Calculated properties

rVV10 run on C2HCl5 (Pnma, orthorhombic), under an applied pressure of 1.5 GPa finished: mean atomic volume = 19 Å3/atom